DFT results

r2SCAN on HSE06 geometries predicts that a magnesium atom occupying a zirconium lattice site complexed with a titanium atom occupying a zirconium lattice site in monoclinic ZrO2 in P21/c (charge -1, spin 1/2, about C1 symmetry, nucleus: O with 3 Zr at 2.06 to 2.22 Å, 2.62 Å from the atom with the most spin) (remark: this charge is never the stable one; the sign means little, as η is near 1) has a ¹⁷O nuclear quadrupole coupling e²Qq/h of -1.66 MHz.
r2SCAN+rVV10//rev-vdW-DF2 gives SiH2I2(ads) → SiH2I(ads) + I(ads) on NbSi2(10-12) (Si termination, Si precoverage 13.7 nm⁻²) (1.53 nm² cell) (remark: the same calculation in rev-vdW-DF2 missed its lab check on clean surfaces' barriers; the layer has a lower arrangement that the search missed; it binds differently on the clean surface) a TS energy shift, covered minus clean surface, gas-referenced of 1.23 eV.
HSE06 predicts that the tungsten interstitial in 1T-HfS2 in P-3m1 has a dNN(W–S) at q = 0 of 2.49 Å.
HSE06 gives a magnesium atom occupying a hafnium lattice site complexed with a titanium atom occupying a hafnium lattice site in monoclinic HfO2 (net spin 1 μB at charge -1 and 0 μB at charge -2) (remark: one charge is never the lowest (negative U)) a (−1/−2) thermodynamic transition level above the valence band edge of 1.03 eV and a (−1/−2) thermodynamic transition level below the conduction band edge of 4.69 eV.